Simulation summary

monoclinic Hf₀.₅Zr₀.₅O₂, space group P21/c, doped with cobalt (3.12% of cation sites) and containing 1.56% compensating oxygen vacancies, fully relaxed, single Zr₁₆Hf₁₅CoO₆₃ SQS | HSE06 on r²SCAN+rVV10 geometries (remark: not checked against measurements) | energy relative to the polar Pca21 phase: -66.4 meV per formula unit
ZrO₂ + 9.38 at.% Sr (cation basis), orthorhombic Pbca, antipolar, with 4.69% of O sites empty to balance the dopant charge, fully relaxed, single Zr₂₉Sr₃O₆₁ SQS | r²SCAN+rVV10 (remark: not checked against measurements) | energy relative to the polar Pca21 phase: -23.3 meV per formula unit
antipolar orthorhombic (Pbca) HfO2 with Y on 6.25% of the cation sites, compensating vacancies on 1.56% of the O sites and uncompensated vacancies on 1.56% of the O sites, stress-free, one quasi-random Hf30Y2O62 cell | PBEsol (remark: not checked against measurements) | energy relative to the polar Pca21 phase: -6.4 meV per formula unit
t-Hf₀.₅Zr₀.₅O₂:Pb (P42/nmc) with 9.38% Pb on the cation sublattice and 4.69% charge-compensating V_O on the O sublattice, fully relaxed, single Zr₁₅Hf₁₄Pb₃O₆₁ SQS | PBEsol (remark: the same calculation in r2SCAN+rVV10 missed its lab check; the tetragonal cell is distorted, and is tetragonal only on average) | energy relative to the polar Pca21 phase: -20.4 meV per formula unit